Simulation summary

crystal; system; theory; remark; fractional surface coverage by the molecules' van der Waals spheres; maximum opening diameter [Å]; mean h_top of the molecules, measured from the surface [Å]
clean TiN (100) facet; inhibitor layer of benzoic acid (bound by PhCOOH → C7H5O2* + ½ H2), 1.78 nm² slab cell, inhibitor loading 0.6 molecules/nm²; r²SCAN+rVV10; its electronic state is in doubt; 0.24; 10.5; 3.5